Calculated properties

tetragonal Sn₂HgMgP₄ (space group I-4) (temperature: 300, mass of: Hg, mass: 24.3) was studied in Boltzmann equation in r²SCAN+rVV10, with Hg's mass set to 24.3, where its κl,avg (300 K, BTE, r2SCAN, mass of one element modified) equals 11.17 W/(m·K), its r2SCAN Boltzmann-transport lattice thermal conductivity κl along the best-conducting direction at room temperature after mass substitution on one element equals 11.33 W/(m·K), its κ_lat along the lowest-conductivity axis (T = 300 K, BTE, r²SCAN, mass of one atomic species changed) equals 11.10 W/(m·K), its lattice thermal conductivity anisotropy κ_max/κ_min at room temperature with one element's mass changed (BTE, r2SCAN) equals 1.02, its κ_lat (avg., isotopically pure, 300 K, r2SCAN-BTE, mass of one element modified) equals 11.55 W/(m·K) and its mean phonon Γ/ω at room temperature (r2SCAN BTE, atomic mass of one species altered) equals 1.51 %.
Within Boltzmann equation in r²SCAN, with Ga's mass set to 27, tetragonal Ga₂MgSiP₄ (space group I-42m) (temperature: 300, mass of: Ga, mass: 27.0) is found to have a κl,avg (300 K, BTE, r2SCAN, mass of one element modified) of 41.57 W/(m·K), a r2SCAN Boltzmann-transport lattice thermal conductivity κl along the best-conducting direction at room temperature after mass substitution on one element of 42.32 W/(m·K), a κ_lat along the lowest-conductivity axis (T = 300 K, BTE, r²SCAN, mass of one atomic species changed) of 40.07 W/(m·K), a lattice thermal conductivity anisotropy κ_max/κ_min at room temperature with one element's mass changed (BTE, r2SCAN) of 1.06, a κ_lat (avg., isotopically pure, 300 K, r2SCAN-BTE, mass of one element modified) of 42.66 W/(m·K) and a mean phonon Γ/ω at room temperature (r2SCAN BTE, atomic mass of one species altered) of 0.40 %.
Ag2CdSiTe4 (space group I-4) (temperature: 300, mass of: Cd, mass: 200.6) was studied in Boltzmann equation in r²SCAN, with Cd's mass set to 200.6, where its κl,avg (300 K, BTE, r2SCAN, mass of one element modified) equals 0.97 W/(m·K), its r2SCAN Boltzmann-transport lattice thermal conductivity κl along the best-conducting direction at room temperature after mass substitution on one element equals 1.01 W/(m·K), its κ_lat along the lowest-conductivity axis (T = 300 K, BTE, r²SCAN, mass of one atomic species changed) equals 0.95 W/(m·K), its lattice thermal conductivity anisotropy κ_max/κ_min at room temperature with one element's mass changed (BTE, r2SCAN) equals 1.07, its κ_lat (avg., isotopically pure, 300 K, r2SCAN-BTE, mass of one element modified) equals 0.98 W/(m·K) and its mean phonon Γ/ω at room temperature (r2SCAN BTE, atomic mass of one species altered) equals 4.80 %.
AlBN2 (space group P-4m2) (temperature: 300, grain: 20, mass of: B, mass: 27.0) was studied in Boltzmann equation in r²SCAN, with B's mass set to 27, where its κl,avg (300 K, BTE, r2SCAN, mass of one element modified) equals 62.22 W/(m·K), its r2SCAN Boltzmann-transport lattice thermal conductivity κl along the best-conducting direction at room temperature after mass substitution on one element equals 69.51 W/(m·K), its κ_lat along the lowest-conductivity axis (T = 300 K, BTE, r²SCAN, mass of one atomic species changed) equals 47.62 W/(m·K), its lattice thermal conductivity anisotropy κ_max/κ_min at room temperature with one element's mass changed (BTE, r2SCAN) equals 1.46, its κ_lat (avg., isotopically pure, 300 K, r2SCAN-BTE, mass of one element modified) equals 68.07 W/(m·K) and its mean phonon Γ/ω at room temperature (r2SCAN BTE, atomic mass of one species altered) equals 0.73 %.
orthorhombic LuHO (space group Pnma) (temperature: 300, grain: 20, mass of: O, mass: 8.0) was studied in Boltzmann equation in r²SCAN, with O's mass set to 8, where its κl,avg (300 K, BTE, r2SCAN, mass of one element modified) equals 13.65 W/(m·K), its r2SCAN Boltzmann-transport lattice thermal conductivity κl along the best-conducting direction at room temperature after mass substitution on one element equals 15.02 W/(m·K), its κ_lat along the lowest-conductivity axis (T = 300 K, BTE, r²SCAN, mass of one atomic species changed) equals 11.65 W/(m·K), its lattice thermal conductivity anisotropy κ_max/κ_min at room temperature with one element's mass changed (BTE, r2SCAN) equals 1.29, its κ_lat (avg., isotopically pure, 300 K, r2SCAN-BTE, mass of one element modified) equals 13.66 W/(m·K) and its mean phonon Γ/ω at room temperature (r2SCAN BTE, atomic mass of one species altered) equals 1.90 %.
Within Boltzmann equation in r²SCAN+rVV10, with P's mass set to 10, K2CdZnP2 (space group Pmm2) (temperature: 300, mass of: P, mass: 10.0) is found to have a κl,avg (300 K, BTE, r2SCAN, mass of one element modified) of 2.69 W/(m·K), a r2SCAN Boltzmann-transport lattice thermal conductivity κl along the best-conducting direction at room temperature after mass substitution on one element of 3.68 W/(m·K), a κ_lat along the lowest-conductivity axis (T = 300 K, BTE, r²SCAN, mass of one atomic species changed) of 1.26 W/(m·K), a lattice thermal conductivity anisotropy κ_max/κ_min at room temperature with one element's mass changed (BTE, r2SCAN) of 2.91, a κ_lat (avg., isotopically pure, 300 K, r2SCAN-BTE, mass of one element modified) of 2.72 W/(m·K) and a mean phonon Γ/ω at room temperature (r2SCAN BTE, atomic mass of one species altered) of 2.54 %.
Within Boltzmann equation in r²SCAN, with P's mass set to 75, Be2PN3 (space group Imm2) (temperature: 300, mass of: P, mass: 75.0) is found to have a κl,avg (300 K, BTE, r2SCAN, mass of one element modified) of 152.91 W/(m·K), a r2SCAN Boltzmann-transport lattice thermal conductivity κl along the best-conducting direction at room temperature after mass substitution on one element of 241.71 W/(m·K), a κ_lat along the lowest-conductivity axis (T = 300 K, BTE, r²SCAN, mass of one atomic species changed) of 100.60 W/(m·K), a lattice thermal conductivity anisotropy κ_max/κ_min at room temperature with one element's mass changed (BTE, r2SCAN) of 2.40, a κ_lat (avg., isotopically pure, 300 K, r2SCAN-BTE, mass of one element modified) of 153.11 W/(m·K) and a mean phonon Γ/ω at room temperature (r2SCAN BTE, atomic mass of one species altered) of 0.21 %.
ZnBeS2 (space group I-42d) (temperature: 300, grain: 20, mass of: Be, mass: 65.4) was studied in Boltzmann equation in r²SCAN, with Be's mass set to 65.4, where its κl,avg (300 K, BTE, r2SCAN, mass of one element modified) equals 29.53 W/(m·K), its r2SCAN Boltzmann-transport lattice thermal conductivity κl along the best-conducting direction at room temperature after mass substitution on one element equals 29.91 W/(m·K), its κ_lat along the lowest-conductivity axis (T = 300 K, BTE, r²SCAN, mass of one atomic species changed) equals 28.78 W/(m·K), its lattice thermal conductivity anisotropy κ_max/κ_min at room temperature with one element's mass changed (BTE, r2SCAN) equals 1.04, its κ_lat (avg., isotopically pure, 300 K, r2SCAN-BTE, mass of one element modified) equals 31.02 W/(m·K) and its mean phonon Γ/ω at room temperature (r2SCAN BTE, atomic mass of one species altered) equals 1.37 %.